Calculations on B19 PdTi with OFR2 yield a theoretical band gap of 0.0 eV.
With DFT-PBEsol, we obtain for YNi2Cu4 (I4/mmm) (on the lattice of YNi2Zn4) (remark: doubtful) a resistivity from phonons at 300 K (in the basal plane) of 13.09 μΩ cm.
Calculations on NaPt3B (P6/mmm) with DFT-PBEsol yield a density of states within about 0.2 eV of the Fermi level of 0.296 states/eV per atom.
With PET-OMat-S (machine-learned potential), we obtain for ordered CuGaTe1.5S0.5 (No. 5) a formation energy of -0.3 eV/atom.